First-principles data

MgMo2Se7 [P-3m1, no. 164] by r2SCAN+rVV10 (remark: the magnetic order is undecided) => total magnetic moment per atom 0.0 μB per atom